Calculated properties

formula & space group & theory & density [g/cm^3] & energy above the convex hull of competing phases [meV/atom] & atomisation energy per atom [eV atom⁻¹] \\
\hline
Cd$_3$PI$_2$ & P$\bar{3}$m1, No. 164 & r²SCAN+rVV10 & 5.15 & 80 & 2.08 \\